Simulation summary

europium titanium oxide (EuTiO3) (space group Pm-3m, cubic) by HSE06+D3 -> unit-cell parameter a 3.860 Å; vs expt.: a = 3.897 Å (perovskite, cubic or pseudocubic cell)
smithsonite (zinc(II) carbonate) (space group R-3c, rhombohedral) by HSE06 -> unit-cell parameter a 4.657 Å, lattice parameter c 15.120 Å; vs expt.: a = 4.653, c = 15.025 Å (calcite type (smithsonite), 299 K, X-ray diffraction)